Simulation summary

Calculations on the aqueous cleavage of the Ge-Si bond of Ge(OH)-Si at a corner of a ten-atom cage cut from silicon and capped with H, as on a (111) face, with Si elsewhere (a cluster model of SiGe) by OH⁻ (3 further explicit waters, etchant at 1 mol/L, associative path) with ωB97M-V/SMD//B3LYP-D4 (remark: this method missed its lab check; no saddle was found, so a constrained structure stands in for it) yield an electronic energy of the second transition state relative to the separated reactants (Ge-Si breaks) of 2.4 kJ/mol. Calculations on acidic hydrolytic cleavage of the Ge-Ge linkage in the Ge cluster model GeH(GeH3)2-GeH3 with aqueous H3O⁺ (3 further explicit waters, etchant at 1 mol/L, dissociative path) with ωB97M-V/SMD//B3LYP-D4 (remark: this method missed its lab check; no saddle was found, so a constrained structure stands in for it) yield an electronic energy of the second transition state relative to the separated reactants (Ge-O forms) of 88.1 kJ/mol.